DFT results

crystal	space group	case	method	remark	result
NbZrCGe	P-6m2	-	HSE06 hybrid DFT	-	wavenumber of the lowest-lying optical phonon at the Brillouin zone centre (negative if imaginary) 96.69 cm-1
monoclinic Ti3C2	C2/m	-	SCAN	doubtful: it includes the strain energy of another functional's geometry	formation enthalpy -0.94 eV atom⁻¹
orthorhombic Na3VS2Se2	Fmm2	-	r2SCAN meta-GGA	-	wavenumber of the lowest-lying optical phonon at the Brillouin zone centre (negative if imaginary) 68.87 cm-1
tetragonal ZrTiPd	P4/mmm	-	r²SCAN-L	-	cell volume per atom 18.2 A^3/atom
rhombohedral Ga3B2P5	R3m	-	HSE06 hybrid DFT	-	calculated band gap 1.34 eV
tetragonal ZnFe7N2	I4/mmm	-	r2SCAN meta-GGA	-	density of electronic states g(E) within roughly 0.2 eV on either side of the Fermi level 0.517 states/eV per atom; spin polarization P close to the Fermi level -78.86 %; highest spin moment of any atom 3.015 μB
SrMgO2	P4/nmm	-	AM05	doubtful	reciprocal of the direction-averaged inverse hole effective mass 1.429 m₀
antiperovskite Mg3NSb	-	under 15 GPa pressure	r2SCAN meta-GGA	-	cell volume per atom 14.3 A^3/atom
monoclinic Ag2Sn	C2/c	-	DFT-LDA	-	density of electronic states g(E) within roughly 0.2 eV on either side of the Fermi level 0.296 states/eV per atom
Na2SeO4	I-42m	on the lattice of Na2TeO4	r2SCAN meta-GGA	doubtful: two programs disagree under PBEsol; without LO-TO splitting	maximum zone-center phonon frequency (no LO-TO splitting) 851 cm-1
orthorhombic ZrMo3N2	Amm2	-	mBEEF	-	cell volume per atom 13.0 A^3/atom
tetragonal MoRhAl	I4mm	-	r2SCAN meta-GGA	-	(ρλ)_ab 12.96 10⁻¹⁶ Ω m²; c-axis resistivity–mean free path product 28.86 10⁻¹⁶ Ω m²